First-principles data

| Formula | Theory | Result |
|---|---|---|
| ZnO(10-10) [P63mc] with a CaO(100) [Fm-3m] overlayer | r2SCAN+rVV10 | interface separation energy 1.28 J m⁻²; shortest interatomic distance across the interface 2.02 angstrom; potential step due to the interface dipole -1.86 eV |
| CdCN2(01-12) [R-3m] with a NiMnSb(110) [F-43m] overlayer | r2SCAN+rVV10 | shortest interatomic distance across the interface 2.07 angstrom; potential step due to the interface dipole 0.758 eV |